Simulation summary

interstitial O at the (211) twin boundary in C11b WSi2 (most stable site, one solute atom per 0.85 nm²) was studied in r2SCAN meta-GGA, where its shortest O-Si distance from the solute equals 1.65 angstrom, its shortest O-W distance from the solute equals 2.03 angstrom, its Bader charge of solute O equals -1.71 e and its V_Voronoi of the O solute equals 10.7 Å^3.
a substitutional fluorine impurity (F_O) in amorphous In2O3 (on a fourfold-coordinated O site with In neighbors at 2.10, 2.18, 2.21 and 2.22 Å in the defect-free host) was studied in HSE06 hybrid DFT (remark: a learned potential made the glass; not checked against measurements; one site in one model; in a larger cell the conduction band may take its electrons; includes a lasting rearrangement of the glass), where its charge-state transition level (+/-) under the CBM equals -1.05 eV.